Calculated properties

When the gas-phase dissociative ionization e⁻ + Si(NMe2)2(OH) → Si(NMe2)(OH)⁺ + NMe2 + 2 e⁻ is calculated with ωB97M-V//ωB97X-D3(BJ) (remark: not checked against measurements), the thermochemical threshold energy at 0 K is 10.02 eV. When WOF₃_ads on tungsten (110) is calculated with r2SCAN+rVV10//rev-vdW-DF2 (remark: the same calculation in rev-vdW-DF2 missed its lab check on binding energies), the harmonic free energy of adsorption at 10 Pa (200 °C) is -3.52 eV, the harmonic free energy of adsorption at 10 Pa (300 °C) is -3.21 eV and the harmonic free energy of adsorption at 10 Pa (400 °C) is -2.91 eV.